DFT results

compound & symmetry & case & method & remark & result \\
\hline
WRu3Al2(110) surface & P4/mmm, tetragonal & film thickness 8.5 Å & r²SCAN & - & workfunction 4.88 eV \\
Au3Ag2Sn3 & P63/mcm & (11-20) surface, 8.2 Å film & HSE06 & doubtful: the cells may differ in a second way, such as a distortion that only some of them made, so their differences needn't come from the stated change & workfunction 4.53 eV \\
BaMg6Ag2Au2 & Amm2, orthorhombic & - & r²SCAN+D4 & doubtful: it includes the strain energy of another functional's geometry & formation enthalpy -0.37 eV/atom \\
Ag2S3 & Fdd2 & (100) surface, 6.0 Å film & HISS & - & electron affinity (EA) 4.43 eV \\